crystal; symmetry; method; lowest zone-center optical phonon frequency (negative if imaginary) [cm⁻¹]
SnGe2SiTe8; P-4; MACE-MPA-0 (machine-learned potential); 23.68
D022-Mn3Ga; I4/mmm; MACE-MPA-0 (machine-learned potential); 124.7